Computed values

Task: estimate the DFT-LDA result for a neutral F vacancy (4-fold site) in CsRbTeF6 (P3) (27-atom cell).
Answer: net spin moment of the cell 1 μB and largest spin moment on one atom 0.584 μB

Task: estimate the BEEF-vdW result for a neutral Ni self-interstitial in TlNiGaF₆ (P312) (27-site supercell).
Answer: net spin moment of the cell 6 μB and largest spin moment on one atom 1.648 μB

Q: What does r²SCAN give for La₄O (Pm3̄m)?
A: The density of states within about 0.4 eV of the Fermi level is 1.089 states/eV per atom.

Task: estimate the r2SCAN+D3(BJ)-ATM result for a sheet of MoSTe (Pmmn) (1 layer).
Answer: cleavage energy 0.3 J/m²

Task: estimate the DFT-LDA result for Au₃Sb₂ (010) (Pbam) (16.8 Å thick film) (remark: doubtful: it includes the strain energy of another functional's geometry).
Answer: surface energy 0.6 J/m²

Q: What does GGA-PBEsol give for the (001) surface of RuPS (P21/c) (10.8 Å film)?
A: The electron affinity is 5.0 eV.

Q: What does r2SCAN+SOC give for As at the Ge position in Sc₅Ge₂Te₂ (Cmce) (1 out of 8)?
A: The density of states within about 0.4 eV of the Fermi level is 0.796 states/eV per atom.

Q: What does SevenNet-l3i5 (machine-learned potential) give for NaRhF₆ (Fm3̄m)?
A: The shear modulus (Hill average) is 6.84 GPa, the Young's modulus (Hill average) is 18.59 GPa, the elastic constant C11 is 48.22 GPa, the elastic constant C12 is 8.81 GPa, the elastic constant C44 is 2.73 GPa and the Poisson's ratio (Hill average) is 0.359.

Q: What does HSE give for a neutral Ga self-interstitial in TaZn₂Ga₄ (I4/mmm) (28-atom simulation cell, with respect to the elemental phases) (remark: doubtful: it includes the strain energy of another functional's geometry)?
A: The formation energy is 1.0 eV.

Task: estimate the DFT-LDA result for a neutral Sn vacancy in Sn2Si5CGe6 (P1) (42-atom cell).
Answer: theoretical gap between filled and empty levels 0.000 eV

Task: estimate the PET-OMAD-S (machine-learned potential) result for Au4Ag2LiCd2 (Cm).
Answer: volume 17 Å³ per atom

Q: What does GGA-PBEsol give for the (110) surface of TiB (Pnma) (5.4 Å film)?
A: The work function is 3.9 eV.

Task: estimate the DFT-LDA result for La substituting for Ta in Ta3Sn (Pm-3n) (1 in 24).
Answer: density of states within about 0.4 eV of the Fermi level 0.970 states/eV per atom

Task: estimate the r²SCAN result for K2NiF4-type dicalcium silicate (100) (I4/mmm) (8.9 Å thick film).
Answer: electron affinity 1.2 eV

Task: estimate the WC result for MgLaInSiO₆ (I4̄).
Answer: formation energy -2.7 eV per atom

Q: What does PBEsol+SOC give for V₃Co₇ (C2/m)?
A: The theoretical band gap is 0.0 eV.

Q: What does r2SCAN+rVV10 give for Pb₄Cd₂O₄BrCl₃ (P1)?
A: The density is 7.099 g/cm³, the mean distance to the nearest neighbour is 2.368 Å, the lattice constant a is 6.446 Å, the lattice constant b is 7.006 Å, the lattice constant c is 7.646 Å and the mean distance from Cl to its 2 nearest neighbours is 2.731 Å.

Task: estimate the GGA-PBEsol result for Ni at the vanadium position (site 1 of 4) in ZrTiV₂N₄ (R3m) (Ni doping level: 25%).
Answer: lattice constant a 3.019 Å, lattice constant c 57.84 Å, mean distance from the doped site to its 6 nearest neighbours 2.120 Å and change in volume per atom 0.506 %

Q: What does DFT-LDA give for the (11-20) surface of Li2BaCaP2 (P-3m1) (6.6 Å film) (remark: doubtful: it includes the strain energy of another functional's geometry)?
A: The surface energy is 1.0 J/m².

Task: estimate the GGA-PBEsol result for Sn substituting for Nb in KNaEuNbO5 (P4/nmm) (1 in 4).
Answer: substitution energy 6.0 eV

Task: estimate the MACE-MPA-0 (machine-learned potential) result for La₃YSn₄ (Cm).
Answer: shear modulus (Hill average) 26.29 GPa, Young's modulus (Hill average) 67.89 GPa, highest zone-centre vibration of the computed cell 141.7 cm⁻¹, energy of mixing from LaSn and YSn in the Cmcm structure 15.51 meV/atom, Poisson's ratio (Hill average) 0.291 and longitudinal speed of sound in a polycrystal 3.697 km/s

Q: What does DFT-LDA give for a neutral Hg-on-Te antisite in KNaHgTe2 (I-4m2) (25-atom cell, from the pure elements) (remark: doubtful: it includes the strain energy of another functional's geometry)?
A: The formation energy is 1.1 eV.

Q: What does optB86b-vdW give for Sb substituting for Zn (next to 1 Se and 3 Te) in MgZn3Se2Te2 (P3m1) (1 in 12) (remark: doubtful)?
A: The theoretical widest gap near the Fermi level is 0.670 eV.

Q: What does DFT-LDA give for Tl at the In position in InGaSn₂ (P4/mmm) (1 out of 8) (remark: doubtful: it includes the strain energy of another functional's geometry)?
A: The substitution energy is 0.5 eV.